DFT results

According to LAK on r²SCAN geometries, the nearest metal to an H on metal at an O vacancy holding two H (charge +2) in amorphous mixed oxide of indium, gallium and zinc in the atomic proportions 10:1:1 (remark: such values missed their lab check, which had only other elements; a learned potential made the glass) has a size of the quadrupole coupling C_Q of ¹¹⁵In (mean over 4 sites where that is In) of 172 MHz, a size of the quadrupole coupling C_Q of ¹¹⁵In (lowest of 4 sites where that is In) of 62 MHz, a size of the quadrupole coupling C_Q of ¹¹⁵In (highest of 4 sites where that is In) of 286 MHz and a scatter (1σ) of the size of the quadrupole coupling C_Q of ¹¹⁵In (over 4 sites where that is In) of 97 MHz.